Simulation summary

crystal  symmetry  case  theory  remark  result  measured
spinel Cr2ZnO4  -  -  r²SCAN  -  orientationally averaged coefficient of linear thermal expansion α_L at 300 K from fully quasiharmonic r²SCAN calculations 4.9 ×10⁻⁶ K⁻¹; degree of cancellation of the positive thermal expansivity contribution by negative-γ phonon modes at T = 300 K (r2SCAN meta-GGA) 3 %; thermoelastic relaxation strength at 300 K (r2SCAN) 4.22 parts per thousand  linear thermal expansion coefficient 7.1 10⁻⁶/K (spinel, listed for 800 °C)
wurtzite MgTe  -  -  HSE06  -  clamped-ion dielectric permittivity ε(∞) 4.97; lowest optical phonon frequency at Γ 41 1/cm; maximum phonon frequency ω_max at Γ (with NAC) 287 1/cm  -
cubic calcium iron titanium oxide CaFe3Ti4O12  #204  -  r²SCAN+U with independent particles and r²SCAN+U's gap, where absorption reaches 1 per μm  0.38 eV above the gap  photon energy at which the absorption coefficient reaches 1 μm⁻¹ 1.92 eV  -
cubic titanium aluminum carbide Ti3AlC4  #221  -  r²SCAN, for the best-conducting or the mean polarisation  above a zero of ε1 at 1.57 eV that is too damped to count  lowest plasmon resonance energy (max-conductivity or avg. polarization) 7.73 eV  -
cubic cadmium manganese oxide Cd6MnO8  #225  -  r²SCAN  -  magnetization M 0.0 Bohr magnetons per atom  -
body-centered tetragonal In  -  -  r²SCAN, with independent particles  -  k (film, λ = 248 nm) 2.47; n (film, λ = 248 nm) 0.20  -
Ba2VN3  Cmce  -  HSE06  -  theoretical VBM–CBM gap 2.4 eV  -
Zr6ZnSn  Pm-3  -  the Boltzmann equation for a metal (on r²SCAN's electron-phonon coupling, with PBEsol's spin-orbit correction)  -  electron mean free path λ at 300 K (r2SCAN, with any SOC correction) 2.4 nm; ρ_ph(300 K) from r2SCAN with any SOC correction 71.43 uOhm cm; 300 K resistivity of 8-nm-wide square nanowires from r2SCAN, corrected for spin-orbit interaction where applicable 89.5 uOhm cm; electron mean free time in the Drude model at 300 K 6.03 fs; resistivity anisotropy ρ_max/ρ_min (r2SCAN, with any spin-orbit correction) 1.00; r2SCAN electron-phonon resistivity at 300 K in the lowest-resistivity direction, including any SOC correction 71.43 uOhm cm  -
hexagonal scandium indium sulfide Sc2InS  #194  spin-orbit: if heavy  r²SCAN with the coupling to phonons  -  Sommerfeld coefficient γ (r2SCAN, SOC-corrected where applicable) 6.61 mJ/(mol K²)  -
forsterite (Mg2SiO4)  Pnma  -  HSE06  -  theoretical minimum direct band gap 6.70 eV; density 3.23 g/cc; formation energy with respect to competing phases -31 meV per atom  band gap 8.8 eV (forsterite, 298 K, approximate value), density 3.2 g/cm³ (forsterite)
hexagonal Ca3SbN  #194  (10-12) face  r²SCAN+rVV10  -  surface energy γ 1.1 J/m²  -
layered LiCrO2  R-3m  -  Boltzmann equation in r²SCAN+U  -  off-diagonal share of the phonon thermal conductivity at 300 K in an r2SCAN+U BTE calculation 1.57 %; mean relative phonon linewidth at 300 K (BTE, r2SCAN+U) 2.36 %  -
rhombohedral AlCdSbSe  #160  -  HSE06  -  cell volume per atom 29 Å3/atom  -
monoclinic P2Se5  #14  (010) face  r²SCAN+rVV10  -  surface energy γ 0.2 J/m²  -
cubic Ca6GeO8  #225  -  r²SCAN  -  magnetization M 0.0 Bohr magnetons per atom  -
PdAuTe4  P2/m  -  r²SCAN  -  charge-current spin polarization P_j (majority spin positive) 0.00 %; lowest intraband plasma frequency over all polarization directions 3.72 eV; plasma frequency maximized over polarization directions 4.67 eV; resistivity scaling figure of merit ρ_0 × λ 18.2 10⁻¹⁶ Ω m²; minimum ρλ over the transport axes 15.5 10⁻¹⁶ Ω m²; ρ × λ (worst-case axis) 23.1 10⁻¹⁶ Ω m²  -
hexagonal Ba-Ag-Al compound BaAg4Al6  #187  -  r²SCAN  -  r2SCAN electron-phonon resistivity at 300 K in the lowest-resistivity direction, including any SOC correction 12.53 uOhm cm  -
rhombohedral Ni3TeSe  #146  -  r²SCAN+rVV10  -  density 7.99 g/cc; formation energy with respect to competing phases 3 meV per atom; cohesive energy per atom 4.22 eV/atom; DOS at E_F 0.40 per eV per atom  -
epsilon-SnCu3  #59  -  the Boltzmann equation for a metal (on r²SCAN's electron-phonon coupling, with PBEsol's spin-orbit correction)  -  electron mean free path λ at 300 K (r2SCAN, with any SOC correction) 16.0 nm; ρ_ph(300 K) from r2SCAN with any SOC correction 6.39 uOhm cm; 300 K resistivity of 8-nm-wide square nanowires from r2SCAN, corrected for spin-orbit interaction where applicable 15.9 uOhm cm; electron transport relaxation time τ_tr at 300 K (Drude model, r2SCAN, incl. any SOC correction) 13.9 fs; electrical resistivity anisotropy ratio (max/min) 1.31; smallest principal value of the phonon-limited resistivity tensor at 300 K 5.58 uOhm cm  -
Sr2ZrNb4O9  P4/mmm  -  r²SCAN  -  density 6.12 g/cc; formation energy with respect to competing phases 28 meV per atom; cohesive energy per atom 6.71 eV/atom; DOS at E_F 0.17 per eV per atom  -
orthorhombic lithium barium arsenide Li4Ba3As4  #71  -  r²SCAN  -  E_form -1.1 eV/atom  -
tetragonal ordered Cd0.5Zn0.5GeAs2  #82  -  HSE06+D3  -  theoretical minimum direct band gap 0.96 eV; theoretical fundamental gap including spin–orbit effects 0.87 eV; density 5.61 g/cc; formation energy with respect to competing phases 8 meV per atom  -
CuMg3O4  I4/mmm  -  HSE06  -  theoretical VBM–CBM gap 0.8 eV  -
BaTa8O14  Pbam  temperature: 300, mass of: Ta, mass: 92.9  Boltzmann equation in r²SCAN, with Ta's mass set to 92.9  -  κ_l,avg (300 K, BTE, r2SCAN, mass of one element modified) 9.21 W/(m·K); lattice thermal conductivity along the most conductive direction at 300 K (BTE, r2SCAN, atomic mass of one element changed) 11.18 W/(m·K); lowest directional κ_L at 300 K (r2SCAN, phonon BTE, mass of one element altered) 7.58 W/(m·K); ratio of maximum to minimum directional lattice thermal conductivity at 300 K from the Boltzmann transport equation with r2SCAN and an altered atomic mass for one element 1.47; κ_lat (avg., isotopically pure, 300 K, r2SCAN-BTE, mass of one element modified) 9.31 W/(m·K); mean relative phonon linewidth at 300 K (BTE, r2SCAN, one element's mass changed) 0.95 %  -